Calculated properties

Experiment gives unstrained Al4CO4 (orthorhombic) a refractive index of 2.01 (at 589 nm, greatest principal value). Al4CO4 (Cmc2_1) (-0.5% equibiaxial strain in (001)) was studied in r²SCAN+D3(BJ)-ATM, where its lowest optical-branch frequency at the BZ center (negative for an imaginary mode) equals 157.1 cm⁻¹, its average ε_∞ equals 3.138 and its orientationally averaged refractive index in the long-wavelength limit equals 1.772.
Within PBEsol, 2H delafossite AgAlO2 (+3.38% shear, axes [11-20] and [0001]) is found to have a lowest optical-branch frequency at the BZ center (negative for an imaginary mode) of 50.69 cm⁻¹, a Tr(κ_L)/3 at room temperature of 39.76 W/(m K), a lattice thermal conductivity perpendicular to the c axis at room temperature of 43.32 W/(m K), a c-axis component of the lattice thermal conductivity tensor at room temperature of 32.62 W/(m K) and a κ_l,avg (300 K, no isotope scattering) of 40.27 W/(m K).
MnCoSi4 (P4/mmm) was studied in MACE-MPA-0 (machine-learned potential), where its lowest optical-branch frequency at the BZ center (negative for an imaginary mode) equals 101.7 cm⁻¹.
NaBaIrH6 (F-43m) was studied in PBEsol+D3(BJ)-ATM, where its lowest optical-branch frequency at the BZ center (negative for an imaginary mode) equals 118.5 cm⁻¹, its average ε_∞ equals 3.954, its orientationally averaged refractive index in the long-wavelength limit equals 1.988 and its double refraction (n_e − n_o) equals 0.000.
LiRuF6 (R-3) was studied in PBEsol, where its lowest optical-branch frequency at the BZ center (negative for an imaginary mode) equals 66.96 cm⁻¹.
Within PBEsol, Ta5V (Cmmm) is found to have a lowest optical-branch frequency at the BZ center (negative for an imaginary mode) of 81.29 cm⁻¹.
Ca2RuIrGaSi (Pmm2) (+2.25% shear strain between [010] and [100]) was studied in r²SCAN, where its lowest optical-branch frequency at the BZ center (negative for an imaginary mode) equals 129.6 cm⁻¹.
Within r²SCAN, CsKZrF6 (P312) is found to have a lowest optical-branch frequency at the BZ center (negative for an imaginary mode) of 14.70 cm⁻¹, an average ε_∞ of 1.872, an orientationally averaged refractive index in the long-wavelength limit of 1.368 and a double refraction (n_e − n_o) of -0.020.
Within r²SCAN, MgZn4Se2Te3 (R3m) is found to have a lowest optical-branch frequency at the BZ center (negative for an imaginary mode) of 28.71 cm⁻¹.
YAlSi2O7 (C2) was studied in r²SCAN, where its lowest optical-branch frequency at the BZ center (negative for an imaginary mode) equals 111.0 cm⁻¹, its average ε_∞ equals 3.078 and its orientationally averaged refractive index in the long-wavelength limit equals 1.754.
Within PET-OMat-S (machine-learned potential), TiZrGe (P4/nmm) is found to have a lowest optical-branch frequency at the BZ center (negative for an imaginary mode) of 99.76 cm⁻¹.
Within MACE-MPA-0 (machine-learned potential), Ga5P2As3 (Cm) (under an applied pressure of 6 GPa) is found to have a lowest optical-branch frequency at the BZ center (negative for an imaginary mode) of 70.99 cm⁻¹.